First-principles data

| formula | case | functional | remark | shortest bond length Ti-Cl [Å] | longest bond length Ti-Cl [Å] | shortest bond length Ti-O (to the surface) [Å] | longest bond length Ti-O (to the surface) [Å] | height above the adsorbate-free surface's top heavy atom [Å] |
|---|---|---|---|---|---|---|---|---|
| O-covered W(110) (0.50 ML, threefold sites, 2×1) | Ti atom (in Cl3Ti; bonded to 3 Cl, and to 2 O of the surface) of the adsorbed product of the step TiCl4 → TiCl3* + Cl*, coverage = 0.88/nm2 | r²SCAN+rVV10 | the product may have lower forms | 2.22 | 2.57 | 1.87 | 1.96 | 1.2 |